* GeSb2Te4, 2D form, +1.5% in-plane biaxial strain: GGA-PBEsol (remark: doubtful) ionization energy 5.18 eV
* InS, 2D form, uniaxial strain εyy = +1.5%, y in-plane and ⊥ shortest lattice vector: TPSS ionization energy 6.42 eV
* Sn2CO2, sheet: r²SCAN ionization energy 7.34 eV
* GaSe, 2D form: r²SCAN ionization energy 6.05 eV
* SnBi2Te4, 2D form: GGA-PBEsol ionization energy 5.10 eV
* ScBiSe2Te, sheet: HSE06+D3(BJ) (remark: doubtful) ionization energy 5.14 eV
* HfTe2I2, sheet: HSE ionization energy 5.77 eV
* LuNbN2Br2, sheet: GGA-PBE (remark: doubtful) ionization energy 6.72 eV
* AlCl3, 2D form, +2% in-plane biaxial strain: GGA-PBEsol ionization energy 7.97 eV
* TiSSe, 2D form, cell parameters taken from SnSSe: GGA-PBE ionization energy 5.94 eV
* MoSSe, 2D form: revPBE (remark: doubtful) ionization energy 5.15 eV
* Sn2GeS6, 2D form: LDA ionization energy 6.74 eV
* InTeI, 2D form, +1.5% uniaxial strain along the shortest lattice vector: RPBE ionization energy 6.04 eV
* Bi3SbTe6, 2D form: revPBE+D3(BJ) ionization energy 5.07 eV
* WMoS4, 2D form: r²SCAN ionization energy 5.99 eV
* BiSbSe3, 2D form, +1.2% in-plane biaxial strain: GGA-PBE ionization energy 5.75 eV
* W2S3Se, 2D form, +2% in-plane biaxial strain: MS2 (remark: doubtful) ionization energy 5.79 eV
* SnGeSeTe, sheet: rev-vdW-DF2 (remark: doubtful) ionization energy 4.05 eV
* WSSe, sheet, +2% uniaxial strain in its plane, at right angles to a shortest lattice vector: RPBE ionization energy 5.24 eV
* AgBiCl4, 2D form: GGA-PBEsol ionization energy 6.22 eV
* InTe, 2D form: LDA ionization energy 5.65 eV
* Sb2S3, 2D form: r2SCAN+D4 ionization energy 5.95 eV
* HgSbSeS2, sheet: GGA-PBE ionization energy 5.81 eV
* AlIn4GaS6, sheet: GGA-PBE (remark: doubtful) ionization energy 6.19 eV
* Ga2TeSe, 2D form, +2% in-plane biaxial strain: LDA (remark: doubtful) ionization energy 5.92 eV
* PdS2, sheet: r²SCAN ionization energy 5.71 eV